First-principles data

| crystal | symmetry | system | functional | substitution energy E$_{sub}$ [eV] |
|---|---|---|---|---|
| C3 Si2 W1 | P3m1, No. 156 | boron-on-carbon substitution (site 4 of 6), 1 of 24 replaced | PET-MAD-S 1.6 (machine-learned potential) | 2.02 |